Simulation summary

alpha-quartz SiO2 (P3_221), Mg_Si–C_Si, charge -2, C1 symmetry, local vibrational mode: the 3rd highest of 4, in a phonon gap; DFT (r2SCAN); share of the mode's kinetic energy (on an O 1.46 Å from the defect's C) 0.03
diamond cubic Si (Fd-3m), N on Si's site next to interstitial Ni, charge +1, Cs symmetry, local vibrational mode: the only one found about its light atoms; DFT (r2SCAN) (remark: the structure may be metastable in r2SCAN; further local modes may be missing); share of the mode's kinetic energy (on the defect's N) 0.84; share of the mode's kinetic energy (on a Si 1.88 Å from the defect's N) 0.07; share of the mode's kinetic energy (on a Ni 1.93 Å from the defect's N) 0.04; share of the mode's kinetic energy (on a Si 1.93 Å from the defect's N) 0.02; angle of the motion from a ⟨111⟩ direction (for the defect's N) 1 degrees
baddeleyite-type HfO2, H_i–Mg_Hf, charge -1, C1 symmetry, local vibrational mode: the 2nd highest of 3, a bend or wag of H across its bond to O; DFT (r2SCAN); share of the mode's kinetic energy (on the defect's H) 0.97
4H-SiC (P6_3mc), H_i–Sc_Si, 4H polytype, charge -2, Cs symmetry, local vibrational mode: the 3rd highest of 3; DFT (r2SCAN); share of the mode's kinetic energy (on the defect's H) 0.90; share of the mode's kinetic energy (on a C 2.24 Å from the defect's H, the higher in share of 2 such) 0.03; share of the mode's kinetic energy (on a C 2.24 Å from the defect's H, the lower in share of 2 such) 0.03; angle of the motion from the c axis (for the defect's H) 90 degrees